DFT results

zinc-blende ZnS ((001) in-plane biaxial strain of -1.5%) was studied in DFT-PBEsol, where its conduction-band effective mass equals 0.17 m_0. In the lab, unstrained ZnS (cubic, F-43m) shows an electron mass of 0.34 m_e. Within TPSS, trigonal GaBNP (P3m1) ((0001) in-plane biaxial strain of +3.6%) (remark: doubtful: the gap is so narrow that the bands may be inverted) is found to have a conduction-band effective mass of 0.21 m_0.